We ran r²SCAN on Pt7Cu in Fm-3m and found that its electrical resistivity at 300 K is 10.1 micro-ohm cm.
When cubic Ca3Cd in #221 is calculated with r2SCAN-L (remark: doubtful), the avg. Fermi velocity vF is 3.130 10⁵ m/s.
When cubic Be5Cu in #216 is calculated with TPSS, the density of states within about 0.2 eV of the Fermi energy is 0.156 states/eV per atom.
We ran PBEsol on ScAsSe3 in P21/m (remark: without LO-TO splitting) and found that its top zone-centre optical mode is 280 1/cm.
When orthorhombic BaBrPb3SbSe2 in #71 is calculated with r²SCAN, the E_form is -0.91 eV/atom.
We ran HSEsol+SOC on trigonal AuInNiSn in #156 (+1.5% equibiaxial strain in (11-20)) (remark: doubtful) and found that its E(ε) − E(0) is 3.479 meV/atom.
When Y2PdAg in P4/mmm is calculated with MACE-MPA-0 (machine-learned potential), the softest optical mode frequency at q = 0 (negative if unstable) is 72.31 1/cm.
We ran PET-MAD-S 1.6 (machine-learned potential) on rhombohedral Ag2Br6InSc in #146 and found that its incompressibility is 27 GPa.
When orthorhombic InLaZn4 in #65 is calculated with PBEsol+D3(BJ), the density of states within about 0.2 eV of the Fermi energy is 0.347 states/eV per atom.
We ran LDA on tetragonal Mg3Se4Sn in #121 and found that its average high-frequency dielectric constant is 6.320, its long-wavelength refractive index n∞ averaged over polarisation directions is 2.514 and its refractive index difference ne − no is -0.104.
When ScInN2 in P3m1 (-4.5% uniaxial strain along [1-100], other dimensions held) is calculated with r²SCAN, the E(ε) − E(0) is 23.16 meV/atom and the uniaxial stress (tension positive) is -10.76 GPa.
We ran r²SCAN on MgRh2NiC in P4/mmm and found that its mean atomic volume is 12.3 A^3/atom.
We ran r²SCAN on trigonal AlGa3N2Sb2 in #156 (remark: without LO-TO splitting) and found that its top zone-centre optical mode is 680 1/cm.
We ran PET-OMAD-S (machine-learned potential) on KBC in P-6m2 and found that its modulus of rigidity (Hill average) is 105.9 GPa, its aggregate Young's modulus Y (VRH) is 241.6 GPa, its stiffness matrix element C11 is 367.9 GPa, its stiffness matrix element C12 is 29.52 GPa, its stiffness matrix element C13 is 14.19 GPa and its stiffness matrix element C33 is 200.9 GPa.
We ran SevenNet-l3i5 (machine-learned potential) on ScCuIn in F-43m and found that its polycrystalline P-wave velocity is 3.766 km/s, its isotropic aggregate VS is 1.630 km/s and its θD from the mean sound velocity is 199.9 K.
We ran PBEsol on monoclinic ordered Hg0.5Mg0.5Se in #8 (P = 4 GPa) and found that its softest optical mode frequency at q = 0 (negative if unstable) is 12.08 1/cm.